DFT results

## monoclinic hafnia [P2<sub>1</sub>/c, no. 14], pair made of Al substituting for Hf and Sr substituting for Hf
PBE0 results
remark: the host may rearrange around Al_Hf–Sr_Hf(-1)
metastable (-2/-1) charge transition level above the VBM: 2.42 eV